Calculated properties

Crystal & Symmetry & System & Theory & Remark & Result \\
\hline
α-Al2O3 & R-3c & Cl on O's site next to F on O's site, in its lowest form at each charge & HSE06 & the pair may not be bound; its two charges lie on unlike sites or axes; not checked against measurements & (2+/0) transition level above the valence band 6.83 eV; shift per unit pressure of the (+2/0) defect level measured from the valence band edge, E$_{T}$ − E$_{V}$ 10 meV/GPa; pressure coefficient of E$_{C}$ − ε(+2/0) 42 meV/GPa \\
reaction Sc(MeCp)3* → Sc(MeCp)2* + (MeCp)* on Al/Sc-terminated Al3Sc(111) precovered with 15.3 Al per nm² & - & periodic surface cell of 2.03 square nanometres & rev-vdW-DF2 & this method missed its lab check on clean surfaces' barriers; the surface itself rearranges; the barrier may be too high, as the path starts above the reactants' lowest state; only an estimate, as no saddle converged & intrinsic activation energy of the surface step, from the adsorbed reactant 1.14 eV \\
α-quartz SiO2(10-10) with 7.6 vicinal silanols per nm² & - & ordered monolayer of the silanetriol C10H7F17O3Si (O-H* + R-Si(OH)3 → O-Si(OH)2R* + H2O, R = 1H,1H,2H,2H-perfluorodecyl) & rev-vdW-DF2 & this kind of calculation missed its lab check; the silanes aren't cross-linked & grafting density that minimizes the energy per molecule (candidates 2.55 and 3.82) 3.82 molecules/nm² \\
polar orthorhombic (Pca21) HfO2 with Cr on 12.5% of the cation sites and compensating vacancies on 3.12% of the O sites & - & stress-free, one quasi-random Hf28Cr4O62 cell, lowest unconstrained path found for polarization reversal in 32 formula units & HSE06 on r2SCAN+rVV10 geometries & not checked against measurements; may not be the barrier out of the starting state; the saddle is unconfirmed; may be too low & energy barrier for polarization reversal 55.5 meV per formula unit \\
amorphous indium gallium zinc oxide with an atomic ratio of In:Ga:Zn = 10:1:1 & - & Ga atom (bonded to 5 O; 2.29 Å from the defect) at interstitial H (charge -1; as H on metal; nearest metals In at 1.8 Å, Ga at 2.3 Å, In at 2.9 Å, In at 2.9 Å and In at 3.7 Å) & LAK on r2SCAN geometries & such values missed their lab check; a learned potential made the glass; usually not the lowest form at this charge; the sign means little, as η is near 1 & ⁷¹Ga C_Q 17.8 MHz \\
4H-SiC & - & Ga-for-Si substitution next to a C vacancy (Ga$_\text{Si}$–V$_\text{C}$), 4H polytype, charge +1, on the C site with 4 Si at 1.89 Å and the Si site with 4 C at 1.89 to 1.90 Å, atom: Ga with 3 C at 1.97 Å, part of the defect & PBEsol ΔSCF on r2SCAN geometries & such values missed their lab check, which had only other elements & Ga 2p core-level binding energy shift relative to substitutional Ga on the Si site in charge state -1 1.33 eV \\
amorphous Ga-Zn mixed oxide with a molar Ga-to-Zn ratio of 1:5 & - & O atom (bonded to 4 Zn; 2.97 Å from the defect) at an O vacancy (charge +2; the missing O was bonded to 1 Ga and 2 Zn; nearest metals Ga at 1.8 Å, Zn at 2.1 Å, Zn at 2.5 Å, Zn at 3.2 Å and Zn at 3.6 Å) & r²SCAN & not checked against measurements; a learned potential made the glass; without the cell's charged background, about 0.2 eV higher per unit of positive charge; with the core hole its sign may differ & initial-state O 1s core-level shift (CLS) from the mean O binding energy in the defect-free film 0.24 eV; initial-state O 1s core-level binding energy shift relative to the same atom in the defect-free structure 0.50 eV \\
Mo(110)/w-Al$_{0.67}$Sc$_{0.33}$N(0001)/Mo(110) capacitor in short circuit & - & 8 cation planes thick, ordered alloy with zigzag chains of the rarer cation, bcc Mo strained to fit the film, abrupt single-domain model, with 1/3 N added for each outermost cation at its top interface, polarized away from the top interface & TASK on r2SCAN+rVV10 geometries & the same calculation in HSE06 missed its lab check; an electrode reconstructed & electron Schottky barrier height with polarization pointing away from the interface 1.54 eV; E$_{C}$ − E$_{F}$ at the interface that the polarisation points towards 1.78 eV; φ$_{Bp}$ at the interface where P points from the electrode into the film 2.43 eV; Schottky barrier for holes Φ$_{Bp}$ (P toward the contact) 2.18 eV \\
RhCl(CO)$_{2}$ adsorbed on Zn-precovered Rh(111) with 15.9 Zn atoms per nm² & - & periodic surface cell of 1.01 square nanometres & rev-vdW-DF2 & this method missed its lab check on clean surfaces; it may split as it lands & adsorption energy E$_{ads}$ (negative = bound) -2.18 eV; change in adsorbate binding energy from the clean surface (positive = weakened, negative = strengthened) 1.40 eV \\
β-Si$_{3}$N$_{4}$(0001) with 6.0 Si-H and 6.0 NH per nm² & - & etch step (*N)2(*NH)SiH + HF(g) + H2O(g) → (*N)(*NH)SiHF + *NH + H2O(g) (HF breaking the Si-N back bond (to *N), with H2O as the proton's relay), lateral cell size: 1.50 nm² & transition-state theory on RPBE//r2SCAN+rVV10 & r2SCAN+rVV10 missed its lab check on barriers & decadic logarithm of the barrier-crossing rate constant in s⁻¹ from the adsorbed state at 25 °C -3.7 \\
h-BN & P6$_{3}$/mmc, #194 & Mg-for-B substitution (Mg$_\text{B}$), charge +1, S = 1, close to C₃ᵥ site symmetry, experimental lattice parameters & HSE06 & such values missed their lab check; not corrected for spin contamination & spin-spin contribution to the zero-field splitting D 2031 MHz; spin-spin ZFS parameter abs(E$_{SS}$) 0.00 MHz \\
zincblende InSb & F$\bar{4}$3m, #216 & Nb-for-In substitution (Nb$_\text{In}$), using elemental reference phases for the atomic chemical potentials & r2SCAN+rVV10 with HSE06 band edges & an unsure finite-size correction; not checked against measurements & defect formation energy with E$_{F}$ halfway between the VBM and CBM 1.90 eV; defect charge state q (E$_{F}$ at midgap) 0.00 e \\
added Au atom in a-NbN & - & inserted into the largest voids, then relaxed, average over sites & PBEsol on r2SCAN geometries & not checked against measurements; a learned potential made the glass; the glass settled further at some sites & E$_{sol}$ (ref. bulk Au) 1.25 eV \\
(2×1)-reconstructed Si$_{0.5}$Ge$_{0.5}$(100) surface with each dimer atom terminated by one hydrogen atom & - & etch step (*Ge)GeH3 → *GeH + GeH2(g) (GeH2 leaving; once the site has reacted with 2 H2), lateral cell size: 1.22 nm² & HSE06-D3(BJ)//r2SCAN+rVV10 with a ωB97M-V cluster correction & r2SCAN+rVV10 missed its lab check on desorption; may include the relief of strain in an etched pit; one random arrangement of the alloy & reaction energy E$_{rxn}$ with the separated products as the final state 2.03 eV \\
otherwise adsorbate-free Ge(001)-(2×1) & - & reaction PHC(CH3)3* → PC(CH3)3* + H* (decomposition of an adsorbed fragment; the group's H moves to a surface Ge atom that is bonded to its site, and its P atom bonds to a surface Ge atom that is bonded to its site) at neighbouring atoms of two dimers in one row (Ge-PHC(CH3)3 and Ge-H), 2.56 nm² simulation cell & rev-vdW-DF2//r2SCAN+rVV10 & r2SCAN+rVV10 missed its lab check on barriers & activation energy E$_{a}$ 0.83 eV; reverse activation energy 0.66 eV \\
protolysis reaction AlH(CH$_{3}$)$_{2}$(g) + CH$_{3}$C(O)OH(g) → Al(CH$_{3}$C(O)O)(CH$_{3}$)$_{2}$(g) + H$_{2}$(g) & - & - & ωB97M-V//ωB97X-D3(BJ) & - & Eckart transmission coefficient for the highest-energy transition state at 100 °C 1; Eckart transmission coefficient for the highest-energy transition state at 200 °C 1; Eckart transmission coefficient for the highest-energy transition state at 300 °C 1; Eckart transmission coefficient for the highest-energy transition state at 400 °C 1 \\
the gas-phase protolysis MoO2Br2 + CH3C(O)OH → MoO2(CH3C(O)O)Br + HBr & - & - & ωB97X-D3(BJ) & - & ΔS$_{r}$(T = 298 K, P = 1 bar) -24.0 J/(mol K); reaction zero-point energy change ΔE$_{ZPE}$ -13.0 kJ mol⁻¹ \\
HfO2 & Pca21 & N on O's site next to Ta on Hf's site, charge 0, at a 4-fold site of O, C1 symmetry & r²SCAN & - & length of the defect's N-Ta bond 1.974 angstrom; net integrated spin magnetization 0 Bohr magnetons \\
amorphous indium gallium zinc oxide with an atomic ratio of In:Ga:Zn = 1:1:4 & - & O atom (bonded to 2 In and 2 Zn; 2.56 Å from the defect) at an O vacancy holding one H (charge -1; as H on metal; the missing O was bonded to 1 In and 2 Zn; nearest metals Zn at 1.6 Å, Zn at 1.8 Å, In at 1.8 Å, Zn at 2.8 Å and In at 2.9 Å) & r²SCAN & such values missed their lab check; a learned potential made the glass; metals trap two of the electrons, and in HSE06 such forms are almost never as stable as charge +1 & oxygen-17 quadrupolar coupling C_Q -1.76 MHz; asymmetry parameter of the nuclear quadrupole interaction 0.15 \\
tetragonal Hf$_{0.5}$Zr$_{0.5}$O$_{2}$ in P42/nmc with non-compensating O vacancies at 3.12% of the O sites & - & epitaxial constraint: polar phase (001), biaxial strain -2%, orientation of lowest energy for this phase, 1 SQS, Hf$_{16}$Zr$_{16}$O$_{62}$ & LDA & the same calculation in r2SCAN+rVV10 missed its lab check & ΔE vs. polar Pca21 film 18.9 meV per formula unit \\
amorphous In-Zn mixed oxide with a molar In-to-Zn ratio of 1:5 & - & O atom (bonded to 1 In and 3 Zn; 3.23 Å from the defect) at an O vacancy holding one H (charge +1; as H on metal; the missing O was bonded to 4 Zn; nearest metals Zn at 1.9 Å, Zn at 2.0 Å, Zn at 2.2 Å, Zn at 2.3 Å and Zn at 2.7 Å) & LAK on r2SCAN geometries & such values missed their lab check; a learned potential made the glass & oxygen-17 quadrupolar coupling C_Q 2.04 MHz \\
methyl-terminated OSG (SiCOH) with Me/Si ≈ 0.33 (Si$_{30}$C$_{10}$O$_{55}$H$_{30}$ cell) & - & reaction Si-O + H2S → Si-SH + H-O of one molecule with one Si-O bond, attack at the Si of one SiO4 unit, 1.62 Å bond taken as typical, leaving O shared by 2 Si with a bridging angle of 136° & r2SCAN+rVV10 & not checked against measurements; the glass is a bond-switching model & initial-state energy (molecule next to the bond) referenced to the free gas and the bare glass -0.43 eV \\
amorphous In-Ga mixed oxide with a molar In-to-Ga ratio of 1:5 & - & O atom (bonded to 1 In and 2 Ga; 2.92 Å from the defect) at an O vacancy holding one H (charge -1; as H on metal; the missing O was bonded to 4 Ga; nearest metals Ga at 1.4 Å, Ga at 1.8 Å, Ga at 2.3 Å, Ga at 2.5 Å and Ga at 3.3 Å) & HSE06 on r2SCAN geometries & such values missed their lab check; a learned potential made the glass; it may ionize in a larger cell; metals trap two of the electrons, and in HSE06 such forms are almost never as stable as charge +1 & oxygen-17 quadrupolar coupling C_Q 6.09 MHz \\
adsorbate-free α-MoO$_{3}$(010) & - & ligand transfer O* + SOBr2 → O-SOBr* + Br*, which hands Br to a top Mo atom (originally bonded to 6 O), in-plane supercell area: 1.29 nm2 & rev-vdW-DF2//r2SCAN+rVV10 & not checked against measurements; the ligand ends on another atom; the slab may be too thin & minimum ΔE$_{rxn}$ over the sites sampled (separated reactants → product) 0.81 eV \\
amorphous Ga2O3 & - & Ga atom (neighbours O at 1.84, 1.88, 1.96, 1.96 and 2.02 Å; nearest metal Ga at 2.97 Å; 2.41 Å from the defect) at interstitial H (charge +1; as a hydroxyl; nearest metals Ga at 2.4 Å, Ga at 2.4 Å, Ga at 2.5 Å, Ga at 2.5 Å and Ga at 2.6 Å) & r2SCAN ΔSCF & not checked against measurements; a learned potential made the glass; without the cell's charged background, about 0.2 eV higher per unit of positive charge & Ga 2p core-level shift (CLS) from the mean Ga binding energy in the pristine film 0.03 eV \\
(100) surface of LiF & - & ligand transfer F* + CH3COCl → Cl* + CH3COF, which hands Cl to a top Li atom (originally bonded to 5 F), in-plane supercell area: 1.18 nm2 & transition-state theory on HSE06-D3(BJ)//r2SCAN+rVV10 & r2SCAN+rVV10 missed its lab check on barriers; a lower path may exist; the saddle may be that of another motion & log10 of the rate per empty site in s⁻¹ for gas-phase reactant at 1 Torr crossing the barrier at 150 °C -9.4; log10 of the rate per empty site in s⁻¹ for gas-phase reactant at 1 Torr crossing the barrier at 250 °C -7.4; log10 of the rate per empty site in s⁻¹ for gas-phase reactant at 1 Torr crossing the barrier at 350 °C -6.1; common logarithm of the elementary-step rate constant in s⁻¹ at 150 °C, referenced to the adsorbed state -3.2; common logarithm of the elementary-step rate constant in s⁻¹ at 250 °C, referenced to the adsorbed state -0.3; common logarithm of the elementary-step rate constant in s⁻¹ at 350 °C, referenced to the adsorbed state 1.7 \\
zinc-blende GaAs & F-43m & C on As's site next to a vacancy of As, charge +1, spin 1/2, about Cs symmetry, nucleus: Ga with 1 C at 1.98 Å and 2 As at 2.46 Å, 4.74 Å from the atom with the most spin & PBEsol on HSE06 geometries & this charge is never the stable one & spin density integrated over the atom's Voronoi cell 0.039 electrons \\
O interstitial near the amorphous HfO$_{2}$/amorphous Al$_{2}$O$_{3}$ interface & - & 0.9 Å into the amorphous HfO2 from interface 1, bonded to 1 Hf + 1 O at charge +2, bonded to 2 Al + 1 Hf at charge -2 & HSE06 & one site in one model; includes a wider rearrangement of the stack; not converged with the cell's size; this method missed its lab check & E$_{t}$ − E$_{v}$ (+1/0), a-Al$_{2}$O$_{3}$ 1.80 eV; E$_{CBM}$(a-Al$_{2}$O$_{3}$) − ε(+1/0) 3.64 eV \\
N on O's site near the interface of amorphous SiO2 on amorphous InGaZnO4 & - & 3.0 Å into the amorphous InGaZnO4 from interface 1, at a site bonded to 1 Ga + 1 In + 2 Zn & HISS & one site in one model; includes a wider rearrangement of the stack; not converged with the cell's size; its depth differs with its charge; the same calculation in HSE06 missed its lab check & effective correlation energy U for defect charge q = +1 1.39 eV; effective correlation energy U for defect charge q = 0 -0.74 eV \\
amorphous Ga-Zn mixed oxide with a molar Ga-to-Zn ratio of 1:1 & - & Ga atom (bonded to 4 O at 1.82 to 1.90 Å) (the lower in coupling of 2 such), quenched sample no. 7, free of defects & HSE06 on r2SCAN geometries & such values missed their lab check; a learned potential made the glass & ⁷¹Ga C_Q 22.6 MHz \\
C_O + H near the interface of amorphous HfO$_{2}$ on amorphous InGa$_{3}$Zn$_{2}$O$_{8}$ & - & 6.8 Å deep in a-InGa$_{3}$Zn$_{2}$O$_{8}$, measured from interface 2 & r²SCAN & one site in one model; one charge is only metastable; includes a wider rearrangement of the stack; an unsure charge correction; its depth differs with its charge; the same calculation in HSE06 missed its lab check & E$_{t}$ − E$_{v}$ (+5/+4), a-InGa$_{3}$Zn$_{2}$O$_{8}$ 2.90 eV \\
amorphous indium gallium zinc oxide with an atomic ratio of In:Ga:Zn = 2:1:3 & - & O atom (bonded to 4 In at 2.14 to 2.48 Å), quenched sample no. 5, free of defects & r²SCAN & such values missed their lab check; a learned potential made the glass & oxygen-17 quadrupolar coupling C_Q -3.44 MHz; asymmetry parameter of the nuclear quadrupole interaction 0.54 \\